Calculated properties

Sr8V6O19 [Pmmm] | HSE06 | computed band-gap energy 0.0 eV